Computed values

1. barium scandium titanium oxide Ba2ScTiO6 (Fm-3m): PBEsol mean density of states in a window of roughly ±0.4 eV centred on EF 0.651 states/eV per atom, spin polarization near the Fermi level -26.63 %, highest spin moment of any atom 0.135 Bohr magnetons
2. Pt3Sn (P63/mmc), (0001) surface, 9.2 Å film: MS-PBEl WF 5.1 eV
3. ordered Rb0.5K1.5CuAs (Pm): HSE06 theoretical width of the largest electronic gap close to EF 1.766 eV, theoretical energy of the lowest unoccupied state relative to the highest occupied state 1.766 eV
4. ordered YSc2PAs1.5Sb0.5 (Cm): r²SCAN aggregate shear-wave velocity VS 3.401 km/s, Debye characteristic temperature from elastic data 399.3 K
5. Sr2Rh5Ge4 (Fmmm), Al substituting for Ge, 1 in 12: HSE06 mean density of states in a window of roughly ±0.4 eV centred on EF 0.285 states/eV per atom
6. Co-Ga-Al compound CoGa4Al (I4/mcm), neutral Ga-on-Al antisite defect, pure-element reservoirs, 24-atom supercell: LDA (remark: doubtful: it includes the strain energy of another functional's geometry) ΔEf 0.2 eV
7. ordered Cd0.75Zn0.25S0.75Te0.25 (P3m1), Au at the Zn position, 1 out of 4: HSE06 (remark: doubtful) theoretical width of the largest electronic gap close to EF 1.205 eV, net spin magnetic moment per cell 0.000 Bohr magnetons, highest spin moment of any atom 0.000 Bohr magnetons
8. Ta-Rh-Al compound TaRh2Al (I4/mmm): r²SCAN volume 15 Å³/atom
9. In-Sn compound In5Sn3 (P4/mmm), Pb at the Sn position (site 1 of 2), x_Pb = 16.7%: r²SCAN mean density of states in a window of roughly ±0.4 eV centred on EF 0.471 states/eV per atom
10. Ti5Ge3N (P63/mcm), neutral N-on-Ge antisite defect, pure-element reservoirs, 36-atom supercell: PET-OMat-S (machine-learned potential) ΔEf 1.0 eV
11. ordered PdGe0.5Si0.5 (P4mm): AM05 mean density of states in a window of roughly ±0.4 eV centred on EF 0.284 states/eV per atom
12. Ti3Sb (I4/mcm), (101) surface, 9.3 Å film: PBEsol WF 3.7 eV
13. ordered In0.5Ga0.5P0.25Sb0.75 (11-20) (R-3m), film 9.9 angstroms in thickness: PBEsol γ_surf 0.6 J/m2
14. La-Y-Rh-Cu compound LaYRhCu (F-43m): PBEsol lowest zone-center optical phonon frequency (negative if imaginary) 57.97 cm^-1
15. manganese tin sulfide MnSnS4 (P2/m), ultrathin sheet, 3 monolayers: HSE06 (remark: doubtful) electron affinity 5.9 eV
16. La-Ir-Au compound La3IrAu (Cmcm), neutral Ir-on-La antisite defect (4-fold site), pure-element reservoirs, 30-atom supercell: HSE06 (remark: doubtful: it includes the strain energy of another functional's geometry) ΔEf 2.7 eV
17. AgBrCl (P21/m), sheet, 1 layer: HSE12s+SOC WF 7.1 eV
18. titanium tantalum selenide TiTa2Se4 (C2/m), (010) surface, film 8.5 angstroms in thickness: HISS (remark: doubtful) electron affinity 4.2 eV
19. Ni-In-Sn compound Ni2In3Sn (Pn-3m): HSE06 G_Hill 46.57 GPa, Young's modulus (Voigt–Reuss–Hill average) 119.6 GPa, maximum phonon frequency at Γ (simulation cell) 195.2 cm^-1, Poisson's ratio (Voigt–Reuss–Hill average) 0.284, aggregate compressional wave velocity VP 4.330 km/s, aggregate shear-wave velocity VS 2.379 km/s
20. scandium aluminum telluride ScAl3Te6 (R3): optB88-vdW (remark: doubtful: it includes the strain energy of another functional's geometry) formation energy referenced to the R-3 phases of Sc2Te3 and Al2Te3 27.86 meV atom⁻¹
21. magnesium nickel oxide Mg3NiO4 (Pm-3m): r²SCAN lattice constant a 4.188 Å
22. PdAsO4 (110) (I41md), film 9.2 angstroms in thickness: HSEsol (remark: doubtful: it includes the strain energy of another functional's geometry) γ_surf 0.2 J/m2
23. Fe-Co-Pt compound Fe4Co7Pt3 (P4mm): SCAN+rVV10 mean density of states in a window of roughly ±0.4 eV centred on EF 0.514 states/eV per atom, spin polarization near the Fermi level -48.43 %, highest spin moment of any atom 2.959 Bohr magnetons
24. molybdenum vanadium rhenium sulfide Mo2VReS8 (Cm), Sb at the S position (site 6 of 8), 1 out of 16: r²SCAN+D3(BJ) mean density of states in a window of roughly ±0.4 eV centred on EF 0.256 states/eV per atom
25. NiC2N2Se2 (C2/m): LDA highest spin moment of any atom 1.020 Bohr magnetons
26. VSnS2Se2 (P2/m): rev-vdW-DF2 mean density of states in a window of roughly ±0.2 eV centred on EF 0.584 states/eV per atom, spin polarization near the Fermi level 46.13 %, highest spin moment of any atom 0.815 Bohr magnetons
27. ordered InAs0.25Sb0.75 (I-42m), neutral Sb-on-As antisite defect, pure-element reservoirs, 32-atom supercell: PBEsol ΔEf 0.3 eV
28. NiSnO3 (R3c), Fe substituting for Ni, 1 in 8: PBEsol+DMFT max. long-lived d moment (PM state) 3.827 Bohr magnetons, maximum short-time (τ = 0) d-shell moment 3.849 Bohr magnetons
29. Fe-Co compound Fe4Co (P-3m1), (10-10) surface, film 4.2 angstroms in thickness: PBEsol (remark: doubtful) average distance from each atom to its closest neighbor 2.363 Å, film thickness measured between the outermost atomic centers 3.157 Å, minimum atomic pair distance r_min 2.323 Å
30. Ti2NbCN2 (001) (I4/mmm), film 12.8 angstroms in thickness: LDA WF 3.4 eV
31. Sc5Ni4Zn (P4/mmm): HSE06 theoretical band gap Eg 0.0 eV
32. strontium vanadium nitride Sr3VN3 (Cmcm): r²SCAN+rVV10 theoretical width of the largest electronic gap close to EF 1.039 eV, theoretical energy of the lowest unoccupied state relative to the highest occupied state 1.039 eV